Calculated properties

Crystal & Symmetry & System & Theory & Result \\
\hline
tetragonal Cs2Sn2Cl3Br3 & P4mm & -0.8% biaxial strain in the (110) plane & DFT-PBEsol & out-of-plane strain ε⊥ for the (110) orientation 0.751 % \\
Pb5C3Ge2 & P3m1 & - & WC & density of electronic states g(E) within roughly 0.2 eV on either side of the Fermi level 0.211 states/eV per atom \\
trigonal Y2O2S & - & +2% biaxial strain in the (11-20) plane & DFT-r2SCAN & calculated Eg^dir 3.541 eV \\
hexagonal AuCuV2Te4 & P-6m2 & - & PET-OMat-S (machine-learned potential) & E_f -0.10 eV/atom \\